Simulation summary

[HSE06+D3] triclinic Bi2TeSe3Cl8 in P1, no. 1: excess enthalpy over a mechanical mixture of P-1 BiTe2Cl4 and P-1 BiSe2Cl4 = -13.12 meV/atom